DFT results

When the aqueous equilibrium [VO2(OH)2]⁻ + C2H4O2 ⇌ [VO2(C2H3O2)(OH)]⁻ + H2O (ligand, in any protonation state: acetate) is calculated with ωB97M-V/SMD//B3LYP-D4 with 12 explicit outer waters (remark: not checked against measurements, and ωB97M-V/SMD's mean absolute error on binding constants is 1.8 log units), the base-10 logarithm of the equilibrium constant at 25 °C is -0.5 and the standard reaction free energy ΔG° at 25 °C is 2.9 kJ mol⁻¹.

We ran ωB97M-V//ωB97X-D3(BJ) on gaseous Ru(acac)2(CO) (name: bis(acetylacetonato)(carbonyl)ruthenium) (remark: not checked against measurements; spin-contaminated) and found that its anion VDE is 1.98 eV.

We ran DFT (r2SCAN) on substitutional Pb on the Rh site at the (111) intrinsic stacking fault in Rh (rhodium) in Fm-3m, #225 and found that its QTAIM charge of Pb in the site adjacent to the fault plane is 0.60 e, its shortest interatomic distance from Pb at the site adjacent to the fault plane (closest site) is 2.751 Å, its QTAIM charge of Pb at a site remote from the fault is 0.60 e, its nearest-neighbor distance of Pb far from the fault is 2.749 Å and its defect relaxation volume away from the fault, in the bulk-like region is 8.2 Å^3.

When an O atom (bonded to 4 In at 2.15 to 2.31 Å) (the lower in coupling of 2 such) in amorphous indium-zinc oxide (5:1 In:Zn) (quenched sample no. 1, free of defects) is calculated with LAK on r2SCAN geometries (remark: such values missed their lab check; a learned potential made the glass; the sign means little, as η is near 1), the electric quadrupole coupling constant C_Q of the O-17 nucleus is 2.28 MHz.